Calculated properties

[rev-vdW-DF2] bare α-quartz SiO2(0001), closed by siloxane bridges, band of the rock of CH3 bonded to Si (the highest in wavenumber of 3 such; 3 modes per cell) at the reacting site after the step SiMe3(NMe2) → SiMe3* + NMe2*, 1.4 nm² cell (remark: such values missed their lab check in r2SCAN+rVV10; the product may have lower forms): harmonic band position averaged over modes with intensities as weights = 842 cm^-1